Calculated properties

organosilicate glass (SiCOH) with CH2 as a quarter of its bridges (modelled as Si32C16O48H32), one CH4 molecule, at one cell's lowest site, centred 2.81 Å from the nearest atom of the undisturbed glass, closest contact H to H 2.49 Å, at rest | r2SCAN+rVV10 (remark: the glass is a bond-switching model) | harmonic wavenumber of the guest with the glass held still (13th highest mode): 80 cm-1
low-density SiO2 glass, one Ar atom, at one cell's bottleneck, in a ring of 8 Si and 8 O atoms, centred 2.36 Å from the nearest atom of the undisturbed glass, closest contact Ar to O 2.73 Å, at the transition state | r2SCAN+rVV10 (remark: the glass is a bond-switching model) | harmonic wavenumber of the guest with the glass held still (highest mode): 220 cm-1 | harmonic wavenumber of the guest with the glass held still (2nd highest mode): 120 cm-1
organosilicate glass (SiCOH) with two methyl groups to three Si (modelled as Si27C18O45H54), one CH4 molecule, at one cell's bottleneck, centred 1.69 Å from the nearest atom of the undisturbed glass, closest contact H to H 2.03 Å, at the transition state | r2SCAN+rVV10 (remark: the glass is a bond-switching model) | harmonic wavenumber of the guest with the glass held still (7th highest mode): 1340 cm-1 | harmonic wavenumber of the guest with the glass held still (8th highest mode): 1320 cm-1 | harmonic wavenumber of the guest with the glass held still (9th highest mode): 1310 cm-1 | harmonic wavenumber of the guest with the glass held still (10th highest mode): 410 cm-1 | harmonic wavenumber of the guest with the glass held still (11th highest mode): 260 cm-1 | harmonic wavenumber of the guest with the glass held still (12th highest mode): 220 cm-1
vitreous Si4O5N2, one He atom, at one cell's bottleneck, in a ring of 6 Si, 1 N and 5 O atoms, centred 2.13 Å from the nearest atom of the undisturbed glass, closest contact He to O 2.27 Å, at the transition state | r2SCAN+rVV10 (remark: a learned potential made the glass) | harmonic wavenumber of the guest with the glass held still (highest mode): 530 cm-1 | harmonic wavenumber of the guest with the glass held still (2nd highest mode): 340 cm-1